Simulation summary

Formula	Space group	System	Method	Remark	Result
YSc4In3N8	Pm	-2% biaxial strain in the (001) plane	MACE-MPA-0 (machine-learned potential)	-	elastic strain energy 12.42 meV/atom; mean biaxial stress (tension positive) -8.265 GPa
wurtzite GaP	-	+2% biaxial (10-10) strain at constant perpendicular cell length	GFN1-xTB (tight binding)	-	elastic strain energy 8.943 meV/atom; mean biaxial stress (tension positive) 3.037 GPa
AlGa3P4	P-43m	+2.4% biaxial strain in the (001) plane	PET-MAD-S 1.6 (machine-learned potential)	-	elastic strain energy 8.708 meV/atom; mean biaxial stress (tension positive) 2.815 GPa
Ge4O16Si2SnZr	Cm, No. 8	-0.8% strain applied along the [001] axis	rigid-ion Morse (force field)	-	elastic strain energy 0.653 meV/atom; uniaxial stress (tension positive) -2.671 GPa
ordered Si0.5Ge0.5	Pmna, No. 53	ε_biax = -3% in the (001) plane	DFT (PBEsol)	-	elastic strain energy 19.27 meV/atom; mean biaxial stress (tension positive) -4.969 GPa
O5Ta2	Cmmm, No. 65	+3% strain applied along the [100] axis	SevenNet-0 (machine-learned potential)	-	elastic strain energy 9.064 meV/atom; uniaxial stress (tension positive) 6.903 GPa
TiW	P21/m	+1% biaxial strain in the (001) plane	EAM (force field)	-	elastic strain energy 3.497 meV/atom; mean biaxial stress (tension positive) 3.255 GPa
AlN	-	ε_biax = -1.5% in the (0001) plane	PBE+D4	-	elastic strain energy 6.881 meV/atom; mean biaxial stress (tension positive) -7.296 GPa
GaInO4Zn	R3m, No. 160	ε_biax = +0.75% in the (0001) plane	PET-OMAD-S (machine-learned potential)	-	elastic strain energy 1.023 meV/atom; mean biaxial stress (tension positive) 1.884 GPa
TaRu3	Pm-3m	+1% uniaxial strain along [110]	r2SCAN meta-GGA	doubtful: the k-mesh, or the interpolation on it, may be too coarse	elastic strain energy 1.475 meV/atom; uniaxial stress (tension positive) 3.465 GPa
NiAs-type MnSe	P63/mmc, No. 194	+1% strain applied along the [1-100] axis	PET-OMat-S (machine-learned potential)	-	elastic strain energy 0.427 meV/atom; uniaxial stress (tension positive) 0.696 GPa
Ba2TiSnO6	P4/mmm	-1.6% biaxial strain in the (100) plane	DFT (PBE)	-	elastic strain energy 7.129 meV/atom; mean biaxial stress (tension positive) -5.071 GPa
GeSb2Te4	R-3m, No. 166	+1% strain applied along the [1-100] axis	DFT-LDA	-	elastic strain energy 0.321 meV/atom; uniaxial stress (tension positive) 0.326 GPa
Ba2O9SrTi3	Cmmm, No. 65	-3.6% strain applied along the [010] axis	MACE-MPA-0+D3(BJ) (machine-learned potential)	-	elastic strain energy 15.44 meV/atom; uniaxial stress (tension positive) -11.07 GPa
C40 NbSi2	-	+3% strain applied along the [1-100] axis	PET-OMat-S (machine-learned potential)	-	elastic strain energy 11.21 meV/atom; uniaxial stress (tension positive) 7.765 GPa
Al5As7Ga2	C2, No. 5	+3% biaxial (100) strain at constant perpendicular cell length	DFT (PBEsol)	doubtful	elastic strain energy 19.86 meV/atom
Sn3GeS8	-	sheet, +3% uniaxial strain along a shortest lattice vector	DFT (PBE)	-	elastic strain energy 6.649 meV/atom; uniaxial stress as force per unit width (positive for tension) 1.755 N/m
ordered Ge0.4Si0.6	Cm, No. 8	ε_biax = -2% in the (010) plane	Tersoff (force field)	-	elastic strain energy 10.49 meV/atom; mean biaxial stress (tension positive) -4.090 GPa
NNbTa	Cm, No. 8	+1.6% biaxial (001) strain at constant perpendicular cell length	MACE-MPA-0 (machine-learned potential)	-	elastic strain energy 12.80 meV/atom; mean biaxial stress (tension positive) 9.021 GPa
L11 CuNi	R-3m, No. 166	-2.4% strain along the [1-100] axis, no transverse cell relaxation	EAM (force field)	-	elastic strain energy 6.156 meV/atom; uniaxial stress (tension positive) -7.520 GPa
Fe5Ni4Pt3	Pm, No. 6	ε_biax = -2.4% in the (001) plane	MACE-MPA-0 (machine-learned potential)	-	elastic strain energy 16.25 meV/atom; mean biaxial stress (tension positive) -8.659 GPa
Ga2AsSb	R3m	+3% uniaxial strain along [0001]	CHGNet 0.3.0 (machine-learned potential)	-	elastic strain energy 2.084 meV/atom; uniaxial stress (tension positive) 0.782 GPa
YRe2SiC	Cmcm	+2% biaxial strain in the (001) plane, other dimensions held	PET-OMat-S (machine-learned potential)	-	elastic strain energy 17.23 meV/atom; mean biaxial stress (tension positive) 8.261 GPa
GeN8Si2Sn3	Pm, No. 6	ε_biax = +0.75% in the (100) plane	PET-OMAD-S+D3(BJ) (machine-learned potential)	-	elastic strain energy 1.274 meV/atom; mean biaxial stress (tension positive) 2.069 GPa